DFT results

Q: What does DFT-LDA give for a (112̄0) slab of BeSnAs₂ (R3m, No. 160) (d_slab = 3.9 Å)?
A: The ionization potential (IP) is 5.35 eV.